## Nb₃Hf₂N₅ [P6̄m2, no. 187]
DFT (LDA) results
formation energy: -1.7 eV/atom

## Al₅InN₆ [R3, no. 146]
PET-OMat-S (machine-learned potential) results
formation energy: -1.2 eV/atom

## Hf₂BaSrO₆ [Fm3̄m, no. 225]
SCAN results
formation energy: -3.7 eV/atom

## Cd₄SeSTe₂ [P2/m, no. 10]
MACE-MPA-0 (machine-learned potential) results
formation energy: -0.4 eV/atom

## Ga₄Sm₅Eu₄ [I4/m, no. 87]
PBE+U results
formation energy: -0.3 eV/atom

## PtSbSe₃ [C2/m, no. 12]
DFT-PBEsol results
remark: doubtful: it includes the strain energy of another functional's geometry
formation energy: -0.2 eV/atom

## AlBiLuScO₆ [R3, no. 146]
SevenNet-l3i5 (machine-learned potential) results
formation energy: -2.8 eV/atom

## Pt4SiPb3 [Pm]
DFT-r2SCAN results
formation energy: -0.3 eV/atom

## MgLaCrO4 [P4/nmm]
PBE+U results
formation energy: -3.1 eV/atom

## ordered ReSe₁.₅Te₀.₅ [P3m1, no. 156]
PBE+rVV10L results
formation energy: 0.0 eV/atom

## ordered Al₀.₂₅In₀.₇₅N [Cm, no. 8]
PW91 results
remark: doubtful: it includes the strain energy of another functional's geometry
formation energy: -0.2 eV/atom

## SnSiSe4 [F-43m]
revPBE results
formation energy: 0.2 eV/atom

## Pd₃FeMn₂ [Cmmm, no. 65]
DFT (LDA) results
formation energy: 0.1 eV/atom

## CaRb₂H₂Cl₂ [P4/mmm, no. 123]
r2SCAN+rVV10 results
formation energy: -1.5 eV/atom

## RuCo2Si6 [P-3m1]
TPSS results
remark: doubtful: it includes the strain energy of another functional's geometry
formation energy: -0.4 eV/atom

## Hg₂SnSe₂Te [Immm, no. 71]
DFT-PBEsol results
formation energy: -0.2 eV/atom

## A15 AuV₃ [Pm3̄n, no. 223]
revPBE results
remark: doubtful: it includes the strain energy of another functional's geometry
formation energy: 0.0 eV/atom

## NbW₅ [Cmmm, no. 65]
PET-OMat-S (machine-learned potential) results
formation energy: 0.0 eV/atom

## TiLuSi₂O₇ [C2/c, no. 15]
DFT-r2SCAN results
formation energy: -3.3 eV/atom

## BiTiSrKO₆ [F4̄3m, no. 216]
DFT-PBE results
formation energy: -2.1 eV/atom

## ZnPbSSe [Amm2, no. 38]
MACE-MPA-0 (machine-learned potential) results
remark: doubtful: it includes the strain energy of another functional's geometry
formation energy: -0.3 eV/atom

## WSTe [P6̄m2, no. 187]
r2SCAN+rVV10 results
remark: doubtful: it includes the strain energy of another functional's geometry
formation energy: -0.4 eV/atom

## B₃N₂P [P3m1, no. 156]
DFT-PBEsol results
formation energy: -0.6 eV/atom

## TaTiCa₂O₆ [P4/mmm, no. 123]
MACE-MPA-0 (machine-learned potential) results
formation energy: -3.1 eV/atom

## PtNi3PbSi [P3m1]
TPSS results
formation energy: -0.1 eV/atom

## Al₅Nb [P6₃22, no. 182]
DFT-PBEsol results
remark: doubtful: it includes the strain energy of another functional's geometry
formation energy: -0.2 eV/atom

## NbTaSc₂N₄ [P3m1, no. 156], P3m1 order with 30% unlike pairs
PET-OMAD-S (machine-learned potential) results
formation energy: -1.8 eV/atom

## Al₆Ru₄EuSr [P6/mmm, no. 191]
MACE-MPA-0 (machine-learned potential) results
formation energy: -0.4 eV/atom

## beta-CsCl
DFT-r2SCAN results
formation energy: -2.2 eV/atom
lab value: CsCl (II): formation enthalpy -433 kJ/mol, or -2.244 eV/atom (298 K)

## ZrReS4 [P-6m2]
DFT-PBE results
remark: doubtful: it includes the strain energy of another functional's geometry
formation energy: -0.8 eV/atom

## rhombohedral TiBaO₃ [R3m, no. 160]
DFT-PBE results
formation energy: -3.1 eV/atom
lab value: TiBaO3 (P4mm): formation enthalpy -1647 kJ/mol (298 K)

## Ga₂ScN₃ [P3m1, no. 156]
DFT-PBE results
remark: doubtful: it includes the strain energy of another functional's geometry
formation energy: -0.8 eV/atom